Simulation summary

Compound	Symmetry	System	Theory	Remark	Result
La2FeAlO6	P4/mmm	-	MACE-MPA-0 (machine-learned potential)	-	lowest optical phonon at the zone centre (negative if imaginary) 47.79 cm⁻¹
orthorhombic AlGaInP₃	Imm2, No. 44	-	MACE-MPA-0 (machine-learned potential)	-	lowest optical phonon at the zone centre (negative if imaginary) 76.81 cm⁻¹
ilmenite-type LiAsO₃	-	ε_biax = +0.8% in the (0001) plane	PBEsol	-	lowest optical phonon at the zone centre (negative if imaginary) 198.3 cm⁻¹; mean electronic relative permittivity 3.650; long-wavelength refractive index (mean over directions) 1.911; birefringence (extraordinary less ordinary index) -0.238
trigonal Ca₂BaS₃	P3̄m1, No. 164	-	PBEsol	-	lowest optical phonon at the zone centre (negative if imaginary) 87.15 cm⁻¹; mean electronic relative permittivity 5.288
CdZnSe2	P3m1	-0.5% biaxial strain in the (0001) plane	PBEsol	-	lowest optical phonon at the zone centre (negative if imaginary) 38.63 cm⁻¹
rhombohedral InGa₄P₂Bi₃	R3m, No. 160	-	PET-MAD-S 1.6 (machine-learned potential)	-	lowest optical phonon at the zone centre (negative if imaginary) 28.61 cm⁻¹
monoclinic ZnMg₃O₄	P2₁/m, No. 11	-	PBE	-	lowest optical phonon at the zone centre (negative if imaginary) 117.1 cm⁻¹; mean electronic relative permittivity 3.600
trigonal GeSiC₂	P3m1, No. 156	-	r²SCAN	-	lowest optical phonon at the zone centre (negative if imaginary) 214.0 cm⁻¹
InAlSb2	R3m	-3% uniaxial strain along [0001], other dimensions held	SevenNet-0+D3(BJ) (machine-learned potential)	-	lowest optical phonon at the zone centre (negative if imaginary) 44.23 cm⁻¹
monoclinic Al₃GaN₂P₂	Pm, No. 6	-	PBE	-	lowest optical phonon at the zone centre (negative if imaginary) 115.6 cm⁻¹
rhombohedral TlScSe₂	R3̄m, No. 166	-2.4% [0001] uniaxial strain	r²SCAN	-	lowest optical phonon at the zone centre (negative if imaginary) 49.87 cm⁻¹
trigonal GaAgSeTe	P3m1, No. 156	-	PET-MAD-S 1.6 (machine-learned potential)	-	lowest optical phonon at the zone centre (negative if imaginary) 34.62 cm⁻¹
monoclinic Hg₆S₂SeTe₃	Cm, No. 8	-	Stillinger-Weber (force field)	-	lowest optical phonon at the zone centre (negative if imaginary) 38.99 cm⁻¹
trigonal Sn₆CO	P312, No. 149	-	MACE-MPA-0 (machine-learned potential)	doubtful: it relaxed to a cell whose proportions differ from the given one's by over 8%	lowest optical phonon at the zone centre (negative if imaginary) -196.7 cm⁻¹
hexagonal Ga₅Ba	P6/mmm, No. 191	-	MACE-MPA-0 (machine-learned potential)	-	lowest optical phonon at the zone centre (negative if imaginary) 38.13 cm⁻¹
Ruddlesden-Popper ZrSr₂O₄	I4/mmm, No. 139	-	PBEsol	-	lowest optical phonon at the zone centre (negative if imaginary) -47.10 cm⁻¹; mean electronic relative permittivity 4.265; long-wavelength refractive index (mean over directions) 2.065; birefringence (extraordinary less ordinary index) 0.029
trigonal Al₆PAs₂Sb₃	P3m1, No. 156	ε_biax = +2.25% in the (0001) plane	LDA	-	lowest optical phonon at the zone centre (negative if imaginary) 36.97 cm⁻¹
rhombohedral MgSiN₂	R3m, No. 160	-	r²SCAN	-	lowest optical phonon at the zone centre (negative if imaginary) 214.8 cm⁻¹
tetragonal WSi₂	-	-	SevenNet-l3i5 (machine-learned potential)	-	lowest optical phonon at the zone centre (negative if imaginary) 231.4 cm⁻¹
rhombohedral Cd₅SeTe₄	R3m, No. 160	-	PET-OMAD-S (machine-learned potential)	-	lowest optical phonon at the zone centre (negative if imaginary) 21.07 cm⁻¹
rhombohedral Ge₄TeSe₃	R3m, No. 160	at p = 2 GPa	PET-OMAD-S (machine-learned potential)	-	lowest optical phonon at the zone centre (negative if imaginary) 54.24 cm⁻¹
tetragonal BiBaS₂Br	I4mm, No. 107	-	PBE+D3(BJ)	-	lowest optical phonon at the zone centre (negative if imaginary) 20.77 cm⁻¹
tetragonal Ge₉Si	I4̄m2, No. 119	applied [001]–[100] shear of +3.6%	PBE+D3	-	lowest optical phonon at the zone centre (negative if imaginary) 60.51 cm⁻¹
tetragonal InScY₂N₄	I4/mmm, No. 139	ε_biax = -2% in the (110) plane	PBE	-	lowest optical phonon at the zone centre (negative if imaginary) 99.28 cm⁻¹